Ta8Ni3C [P422] was studied in GGA-PBEsol, where its density of states N(E) averaged over approximately E_F ± 0.4 eV equals 0.778 states/eV per atom, its Hill shear modulus equals 115.4 GPa, its Young's modulus (Voigt–Reuss–Hill average) equals 299.1 GPa, its stiffness matrix element C11 equals 384.5 GPa, its stiffness matrix element C12 equals 198.2 GPa and its stiffness matrix element C13 equals 156.8 GPa.

CaPbS2 [C2/m] was studied in MS1, where its cell volume per atom equals 25.4 Å³ per atom.

Within PBEsol+D3(BJ), GaAl4P4As [R3m] (lattice parameters set to GaAl4P4Sb values) is found to have a calculated E_g (direct) of 1.522 eV.

Within r²SCAN+D4, ZnAlBS4 [I-4] (remark: doubtful: it includes the strain energy of another functional's geometry) is found to have an E_f of -0.96 eV/atom.

PtNb2S4Se2 [C2/m] was studied in rVV10, where its cell volume per atom equals 20.9 Å³ per atom.

Within CAM-B3LYP+SOC, TiGeN2O [Cc] is found to have a cell volume per atom of 15.3 Å³ per atom.

MgZnO2 [P3m1] (+4.5% strain along the [0001] axis, no transverse cell relaxation) was studied in r²SCAN, where its average nearest-neighbor distance ⟨d_NN⟩ equals 1.997 Å, its shortest bond length from Zn to its first coordination sphere equals 2.010 Å and its maximum first-shell bond length around zinc equals 2.014 Å.

Within r²SCAN, GdRhH6 [R-3m] is found to have a stiffness matrix element C33 of 129.0 GPa, a stiffness matrix element C44 of 39.93 GPa, a maximum local spin moment of 6.765 Bohr magnetons, a ν (Hill average) of 0.246, an isotropic aggregate V_P of 4.683 km/s and an aggregate shear-wave velocity V_S of 2.719 km/s.

Within rVV10, CuAgS4O10 [P-1] (on the lattice of CuAgSe4O10) is found to have a lowest zone-centre optic mode frequency (negative when imaginary) of 43.99 cm^-1.

Within SCAN, PtPdAgMg [Pmmm] is found to have a calculated band-gap energy of 0.00 eV.

Zn3CdBi2P2N8 [P1] was studied in PET-MAD-S 1.6 (machine-learned potential), where its lowest zone-centre optic mode frequency (negative when imaginary) equals 76.94 cm^-1.

Within optB88-vdW, SrAuAg [P-6m2] is found to have a Debye temperature from elastic constants of 163.4 K.